{"formula": "α-cristobalite SiO2(101) with 4.9 OCH3 per nm²", "case": "recoil ejection of SiO(CH3) from the surface, kick along the outward normal to the group SiO(CH3) as a whole, which has 3 Si-O bonds to the surface and whose Si lies 3.33 Å below the highest atom, 1.63 nm² cell at 0 K, one trajectory after a recoil of 31.68 eV", "xc": "r2SCAN molecular dynamics", "kinetic energy of the SiO(CH3) along the normal (at 5.3 fs) [eV]": 28.62, "kinetic energy of the SiO(CH3) along the normal (at 10.56 fs) [eV]": 23.09, "kinetic energy of the SiO(CH3) along the normal (at 16.57 fs) [eV]": 17.59, "kinetic energy of the SiO(CH3) along the normal (at 24.12 fs) [eV]": 13.66, "kinetic energy of the SiO(CH3) along the normal (at 31.28 fs) [eV]": 12.09, "kinetic energy of the SiO(CH3) along the normal (at 40.07 fs) [eV]": 10.19}